AuBiS₂ (space group R3̄m), -0.75% (0001) biaxial strain
functional: WC
lowest optical phonon at the zone centre (negative if imaginary): 42.15 cm⁻¹

Ag3TaSSe3 (space group R3m)
functional: GGA-PBEsol
lowest optical phonon at the zone centre (negative if imaginary): 42.29 cm⁻¹
mean electronic relative permittivity: 5.612
long-wavelength refractive index (mean over directions): 2.369
birefringence (extraordinary less ordinary index): 0.029

K6O2S (space group P-31m)
functional: HSE
lowest optical phonon at the zone centre (negative if imaginary): 43.26 cm⁻¹

Cd₂Be₂S₃Se (space group Amm2), at 2.5 GPa
functional: GGA-PBEsol
lowest optical phonon at the zone centre (negative if imaginary): 44.11 cm⁻¹
mean electronic relative permittivity: 6.300
long-wavelength refractive index (mean over directions): 2.510

Ba₄Zn₂BiAsSb₂ (space group Pm)
functional: PET-MAD-S 1.6 (machine-learned potential)
lowest optical phonon at the zone centre (negative if imaginary): 45.44 cm⁻¹

Cd₃MgS₂Te₂ (space group P3m1), at 6 GPa
functional: r²SCAN
lowest optical phonon at the zone centre (negative if imaginary): 14.26 cm⁻¹

Al₅Sb₃O₃ (space group Pmm2)
functional: GGA-PBEsol
lowest optical phonon at the zone centre (negative if imaginary): 45.43 cm⁻¹

GeP2 (space group Pa-3)
functional: HSE
lowest optical phonon at the zone centre (negative if imaginary): 94.64 cm⁻¹

CuAl2-type AgIn₂
functional: SevenNet-l3i5 (machine-learned potential)
lowest optical phonon at the zone centre (negative if imaginary): 29.38 cm⁻¹

Ag2Zn2TeO6 (space group C2/m)
functional: r²SCAN
lowest optical phonon at the zone centre (negative if imaginary): 57.30 cm⁻¹

Be₂Hg₄TeSe₅ (space group Cm), -4.5% biaxial strain in (001), no Poisson relaxation
functional: PET-OMAD-S+D3(BJ) (machine-learned potential)
lowest optical phonon at the zone centre (negative if imaginary): 16.31 cm⁻¹

LiSnBi (space group R3̄m)
functional: SevenNet-0 (machine-learned potential)
lowest optical phonon at the zone centre (negative if imaginary): 32.08 cm⁻¹